DFT results

Compound & System & Method & Remark & Ea from the adsorbed reactant [eV] \\
\hline
decomposition of adsorbed Rh(acac)2 to adsorbed Rh(acac) and adsorbed acetylacetonate on Rh(100) & acac: acetylacetonate & optB88-vdW//rev-vdW-DF2 & the same calculation in rev-vdW-DF2 missed its lab check; DFT didn't follow the whole path & 0.73 \\